Simulation summary

formula; symmetry; method; remark; ΔE_mix vs. Pnma CsPbI₃ and Pnma CsSnI₃ [meV per atom]
orthorhombic cesium tin lead iodide (Cs₂SnPbI₆); #31; PBE0; doubtful: it includes the strain energy of another functional's geometry; 0.122